[DFT (r2SCAN)] perovskite YGaO3 (space group Pnma), at 600 K: third- to second-order force ratio F3/F2 in percent at classical thermal displacements = 20, four-phonon percentage of the total scattering rate of heat-carrying phonons = 10, coherence contribution to lattice thermal conductivity in percent = 23
[r²SCAN+rVV10] BaLaAgS3 (barium lanthanum silver sulfide) (space group Cmcm, No. 63) (remark: has imaginary modes): most negative phonon frequency = -16 cm-1, upper limit of the phonon spectrum = 283 cm-1, highest LO phonon frequency at Γ = 283 cm-1
[r²SCAN+U] Sr2MnWO6 (strontium manganese tungsten oxide) (space group P2_1/c, No. 14), absolute temperature 600 K: cutoff frequency for 50% of the phonon heat transport = 56 cm-1, cutoff frequency for 90% of the phonon heat transport = 336 cm-1
[DFT (r2SCAN)] BaZn2(PO4)2 (space group P21/c): mean force-constant self-term for Ba = 92 N/m, mean force-constant self-term for Zn = 194 N/m, mean force-constant self-term for P = 1011 N/m, mean force-constant self-term for O = 341 N/m